First-principles data

At the DFT-LDA level, NaSb₃O₄Br₂ (Amm2) shows an E_form of -1.59 eV/atom.
According to r2SCAN meta-GGA, yttrium silicide (YSi₂) (C2/m) has a transverse sound velocity v_t of the polycrystalline aggregate of 3.846 km/s and a Debye temperature Θ_D from the average sound velocity of 469.1 K.
According to mBJ, zinc tungsten oxide (ZnWO₄) (I4₁/a) has a theoretical smallest direct gap of 3.713 eV.
According to r2SCAN meta-GGA, IrCo₄Ni₂ intermetallic (R3m) ((0001) in-plane biaxial strain of -1%) has a density of electronic states g(E) within roughly 0.2 eV on either side of the Fermi level of 0.911 states/eV per atom, a spin polarization ratio near the Fermi energy of -57.49 %, a largest atomic spin magnetic moment of 1.940 μB, a ΔE vs. the undeformed cell of 4.048 meV atom⁻¹ and an avg. in-plane stress (+ = tension) of -5.491 GPa.
According to DFT-LDA, CoRh intermetallic (P4/nmm) has an incompressibility of 279 GPa.
According to optPBE-vdW, scandium nickel telluride (Sc₇Ni₂Te₂) (Imm2) has a density of electronic states g(E) within roughly 0.4 eV on either side of the Fermi level of 0.960 states/eV per atom.
At the r2SCAN+rVV10 level, Ge₂Bi₂S₅ (P3̄m1) ((0001) in-plane biaxial strain of -1.2%) shows a unit-cell edge length a of 3.877 Å, a unit-cell edge length c of 15.81 Å, a mass density of 5.838 g cm⁻³, a mean NN distance of 2.699 Å, a shortest bond length from Ge to its first coordination sphere of 2.697 Å and a maximum first-shell bond length around germanium of 2.712 Å.
At the HSE06 hybrid DFT level, PdCu₂Al₃ intermetallic (P4/mmm) (+1.6% biaxial strain parallel to (001), zero out-of-plane strain) shows a theoretical bandgap energy of 0.00 eV.
According to r2SCAN+D3(BJ), HfTa₂S₂Se₄ (P3m1) ((0001) in-plane biaxial strain of +3%) has a lattice strain perpendicular to the (0001) planes of -0.683 %.
According to HSE06 hybrid DFT, 87R-SiC (R3m) (-1.2% biaxial strain in the (11-20) plane) has a theoretical bandgap energy of 2.75 eV. In the lab, unstrained SiC (α, P63mc) shows a band gap of 3.03 eV (0 K).
According to r2SCAN meta-GGA, KNCO (R3m) (remark: doubtful) has an orientationally averaged effective hole mass (harmonic average) of 2.765 m_e.
At the DFT-LDA level, LiRhCo2C (P4/mmm) shows a density of electronic states g(E) within roughly 0.2 eV on either side of the Fermi level of 0.967 states/eV per atom, a spin polarization ratio near the Fermi energy of -71.28 % and a largest atomic spin magnetic moment of 0.845 μB.
According to r2SCAN meta-GGA, Mn₂Pd₃Al intermetallic (P4mm) (ferromagnetic (001) sheets with alternating magnetization) has a density of electronic states g(E) within roughly 0.4 eV on either side of the Fermi level of 0.386 states/eV per atom, a spin polarization ratio near the Fermi energy of 4.11 % and a largest atomic spin magnetic moment of 4.054 μB.
According to r2SCAN meta-GGA, Al2Ga3N3As2 (C2) (-1.5% biaxial strain in the (001) plane) has an orientationally averaged effective hole mass (harmonic average) of 1.294 m_e, a ΔE vs. the undeformed cell of 4.984 meV atom⁻¹ and an avg. in-plane stress (+ = tension) of -3.618 GPa.
According to DFT (PBEsol), CdTi₂Mo intermetallic (P4/mmm) has a density of electronic states g(E) within roughly 0.2 eV on either side of the Fermi level of 0.923 states/eV per atom, a mean magnitude of the group velocity on the Fermi surface of 3.051 10⁵ m/s, a G_H of 41.80 GPa, an aggregate Young's modulus Y (VRH) of 113.3 GPa, an elastic stiffness constant C11 of 223.5 GPa and an elastic stiffness constant C12 of 111.2 GPa.
According to PET-OMat-S (machine-learned potential), Cr₂MoCu₁₂ intermetallic (I4/m) has an E_form of 0.21 eV/atom.
According to r2SCAN meta-GGA, K₃NbO₂SeS (Cmc2₁) has an E_form of -1.94 eV/atom.
According to PET-OMat-S (machine-learned potential), Cr3Pt12Al (P4/mmm) has a G_H of 81.19 GPa, an aggregate Young's modulus Y (VRH) of 215.0 GPa, an elastic stiffness constant C11 of 280.3 GPa, an elastic stiffness constant C12 of 164.5 GPa, an elastic stiffness constant C13 of 165.7 GPa and an elastic stiffness constant C33 of 283.9 GPa.
According to DFT (PBEsol), gold manganese telluride (Au₄MnTe₄) (I4̄2m) has a density of electronic states g(E) within roughly 0.2 eV on either side of the Fermi level of 0.413 states/eV per atom, a spin polarization ratio near the Fermi energy of 30.25 % and a largest atomic spin magnetic moment of 4.019 μB.
At the PET-OMat-S (machine-learned potential) level, cerium iron germanide (Ce₂FeGe₄) (Amm2) shows a G_H of 41.28 GPa, an aggregate Young's modulus Y (VRH) of 105.1 GPa, a ν_VRH of 0.273, a longitudinal sound speed in the polycrystalline material of 4.251 km/s, a transverse sound velocity v_t of the polycrystalline aggregate of 2.377 km/s and a Debye temperature Θ_D from the average sound velocity of 288.6 K.
At the DFT (PBEsol) level, zirconium copper sulfide (ZrCu₃S₄) (P4̄3m) ((001) in-plane biaxial strain of -0.5%) shows a density of electronic states g(E) within roughly 0.2 eV on either side of the Fermi level of 0.949 states/eV per atom, a ΔE vs. the undeformed cell of 0.514 meV atom⁻¹ and an avg. in-plane stress (+ = tension) of -0.491 GPa.
At the HSE06 hybrid DFT level, Ga₇As₆Sb (R3m) (+3% biaxial strain parallel to (0001), zero out-of-plane strain) shows a theoretical bandgap energy of 0.20 eV.
At the HSE06+D3 level, CTe₂ (Pbcn) shows a theoretical smallest direct gap of 1.601 eV and an orientationally averaged effective hole mass (harmonic average) of 0.491 m_e.
According to DFT-LDA, ordered GeS₁.₂₅Te₀.₇₅ (P3m1) has a density of electronic states g(E) within roughly 0.4 eV on either side of the Fermi level of 0.388 states/eV per atom.
At the vdW-DF-cx level, MoRh₄ intermetallic (I4/mmm) (remark: doubtful: it includes the strain energy of another functional's geometry) shows an E_form of -0.09 eV/atom.
According to DFT (PBEsol), CuAuInAlTe4 (I-4) (+1.6% biaxial strain in the (110) plane, other dimensions held) has a theoretical bandgap energy of 0.00 eV.
According to HSE06+D3(BJ), SeO₂Cl₂ (Fdd2) has a V/N of 22.9 Å³/atom.
According to r2SCAN meta-GGA, Ga5Al3As8 (Amm2) has a conduction-band effective mass of 0.09 m_e.
At the DFT (PBEsol) level, NbZn₂Sn intermetallic (P4/mmm) shows a mass density of 8.568 g cm⁻³, a mean NN distance of 2.854 Å, a unit-cell edge length a of 4.075 Å, a unit-cell edge length c of 3.996 Å and a ⟨d_NN⟩ (Sn site, 12-fold coordination) of 2.863 Å.
According to HSE06 hybrid DFT, ordered ZnTe₀.₂₅S₀.₂₅Se₀.₅ (Cm) has a theoretical bandgap energy of 1.92 eV.
According to PET-OMat-S (machine-learned potential), In₂Cu₃ intermetallic (R3̄m) has an E_form of 0.23 eV/atom.
According to r2SCAN meta-GGA, MoCu₃ intermetallic (Fm3̄m) has a density of electronic states g(E) within roughly 0.2 eV on either side of the Fermi level of 0.713 states/eV per atom and a mean magnitude of the group velocity on the Fermi surface of 2.840 10⁵ m/s.